Interstitial Re in diamond cubic Si (Fd-3m) (charge -1, spin 1, about Td symmetry, nucleus: Si with 4 Si at 2.35 to 2.36 Å, 8.17 Å from the atom with the most spin, mean of 12 alike) was studied in r2SCAN on HSE06 geometries (remark: sensitive to the k-mesh), where its Voronoi atomic spin population ρ equals 0.007 electrons.
O on C's site next to interstitial H in 4H-SiC (P63mc) (4H polytype, charge 0, spin 1/2, on the quasi-cubic site of C, about C1 symmetry, nucleus: Si with 4 C at 1.86 to 1.89 Å, 2.93 Å from the atom with the most spin) was studied in r2SCAN on HSE06 geometries (remark: this charge is never the stable one), where its Voronoi atomic spin population ρ equals 0.027 electrons.
The (v_O + La_Hf) complex in baddeleyite-type HfO₂ (charge 0, spin 1/2, on the O site with 3 Hf at a mean 2.08 Å, about C1 symmetry, nucleus: La with 7 O at 2.23 to 3.13 Å, part of the defect, 3.74 Å from the atom with the most spin) was studied in DD-PBE0 on HSE06 geometries, where its Voronoi atomic spin population ρ equals 0.202 electrons.